[HSE03] Zr4FeCu3 [P4/mmm], (110) surface, 11.3 Å film (remark: doubtful): electron work function = 3.74 eV
[PBEsol] MnFeSi [P-62m], (10-10) surface, 16.4 Å film: electron work function = 4.65 eV
[HSE06] Ni₂La₂GeSi [P6̄m2], (112̄0) face, 8.1 Å thin film: electron work function = 3.60 eV
[TM] PtSrAs [I4₁md], (110) face, 13.6 Å thin film: electron work function = 3.52 eV
[r2SCAN] Ca4LaSe5 [I4/mmm], (001) surface, 14.8 Å film: electron work function = 2.53 eV
[PBEsol] Bi₂AuMg₆ [P6̄2m], (101̄0) face, 19.8 Å thin film: electron work function = 3.73 eV
[LDA] MnTi₂Te₆ [C2/m], freestanding sheet, 1 layer thick: electron work function = 5.10 eV
[r²SCAN+SOC] Au₈Sb [I4/mmm], (100) face, 8.9 Å thin film: electron work function = 4.96 eV